Fe₂CuBe₂Al(102) surface in No. 123 by r2SCAN => surface energy 2.1 J/m²
LiCuBe₄(211) surface in No. 216 by r2SCAN => surface energy 2.1 J/m²
Fe₂Ni(103) surface in No. 139 by r2SCAN => surface energy 2.4 J/m²
Al₂IrO₆(0001) surface in No. 163 by r2SCAN (remark: may be polar) => surface energy 1.2 J/m²
Li₂MnN₂(110) surface in No. 72 by r2SCAN => surface energy 0.8 J/m²
AgSbSe(101) surface in No. 2 by r²SCAN+rVV10 (remark: perhaps lowered by a distortion) => surface energy 0.5 J/m²
ScFeC in P42/mmc, (113) surface by r2SCAN => surface energy 1.9 J/m²
iron monoboride(111) surface in No. 63 by r2SCAN => surface energy 2.2 J/m²
AgGaI₄(101) surface in No. 82 by r2SCAN (remark: may be polar) => surface energy 0.1 J/m²
nickel beryllide(210) surface in No. 198, spin-restricted by r2SCAN => surface energy 2.4 J/m²
Sc2S3 in Fddd, (001) surface by r²SCAN+rVV10 => surface energy 0.7 J/m²
Cs₄Pt(N₃)₂(103) surface in No. 122 by r²SCAN+rVV10 => surface energy 0.3 J/m²
MgScZrN₃(100) surface in No. 63 by r2SCAN => surface energy 1.3 J/m²
BiTi₁₁N₁₁(001) surface in No. 139 by r2SCAN => surface energy 0.1 J/m²
WTeO₆(112) surface in No. 74 by r2SCAN (remark: may be polar) => surface energy 1.0 J/m²
Cs₅Ge₂TeS₆(121) surface in No. 2 by r2SCAN => surface energy 0.2 J/m²
Nb₂ReCoB₃(010) surface in No. 63 by r2SCAN => surface energy 3.3 J/m²
InSn₃Sb(112) surface in No. 74 by r²SCAN+rVV10 => surface energy 0.6 J/m²
Co₂NiIr₃(0001) surface in No. 189 by r2SCAN => surface energy 2.3 J/m²
Ba5Sb4 in Cmce, (112) surface by r²SCAN+rVV10 => surface energy 0.7 J/m²
NbV₃Cr₄Al₄(112̄1) surface in No. 164 by r2SCAN => surface energy 2.3 J/m²
Be₂Al₄GeSiN₈(110) surface in No. 1 by r2SCAN (remark: may be polar) => surface energy 2.3 J/m²
Sc2Mn3Si in C2, (20-1) surface by r2SCAN => surface energy 1.6 J/m²
Ba₃RhNb₄O₁₅(001) surface in No. 127 by r2SCAN => surface energy 1.0 J/m²